First-principles data

Compound; Space group; System; Theory; Remark; Work function [eV]
LaPd2Sb2; #129; (100) slab, d_slab = 4.7 Å; r2SCAN+rVV10; -; 4.4
WMo5; #12; (100) slab, d_slab = 3.8 Å; DFT-PBEsol; -; 4.2
SnBi2Se2Te2; R3m; sheet, 2 layers; DFT-r2SCAN; doubtful; 4.0
ordered YCI0.5Br0.5; -; neutral Br antisite on the I site in a sheet, 24 atoms/cell; DFT-PBE; doubtful; 4.5
SnSi2CGe2; #119; (100) slab, d_slab = 3.7 Å; DFT-PBEsol; doubtful; 4.2
lautite (CuAsS); -; (001) slab, d_slab = 10.9 Å; DFT (LDA); -; 5.1
Co3Si; #194; (0001) slab, d_slab = 7.8 Å; optB88-vdW; -; 5.1
Fe2PBr; #99; ultrathin sheet, 2-layer; PBE+D3(BJ); doubtful; 5.4
MnP-type PdSi; #62; (010) slab, d_slab = 13.8 Å; DFT-r2SCAN; -; 4.7
Ni3Sn3Bi; #8; (010) slab, d_slab = 6.1 Å; DFT-PBEsol; -; 4.4
NbW2S6; #8; ultrathin sheet, 2-layer; PBE+D3(BJ); -; 5.8
B20 MnSi; #198; (001) slab, d_slab = 9.0 Å; DFT-PBE; -; 4.3
HfTiN2; P4/mmm; (110) surface, 4.4 Å film; rev-vdW-DF2; -; 2.8
BiSb3Te6; -; P atom occupying a Te lattice site (site 3 of 6) in a sheet, 1/18 substitution; DFT-PBEsol; doubtful; 4.5
B2AsSb; R3m; (11-20) surface, 5.3 Å film; DFT-PBEsol; -; 5.3
ZrNbN2; #187; (11-20) slab, d_slab = 6.1 Å; AM05; -; 3.2